First-principles data

TASK predicts that BaPtSbGe₂ in Fmm2 has an average DOS within approximately ±0.4 eV of the Fermi level of 0.237 states/eV per atom.
PET-OMat-S (machine-learned potential) gives PtNiCu₂ in I4/mmm a compression modulus of 179 GPa.
MACE-MPA-0 (machine-learned potential) predicts that TaVAl₂ in P4/mmm has an E_f of -0.2 eV per atom.
HSE06+BSE predicts that MgZr2O5 in Cmcm has an exciton binding energy (lowest direct state) of 0.869 eV, an energy of the first bright exciton of 5.474 eV and a BSE refractive index at 589 nm of 2.015.
LDA gives KInO2 in P63/mmc (-1% biaxial strain in the (11-20) plane) a calculated direct band gap of 2.502 eV.
r²SCAN predicts that Li₅PSe in P4/mmm has a conduction-band effective mass of 0.45 m0.
RS-DDH gives Zn₄Se₃Te in Pmm2 a calculated VBM–CBM gap of 2.3 eV.
PBEsol gives Sr₂Zr₃O₈ in C2/m a compression modulus of 114 GPa.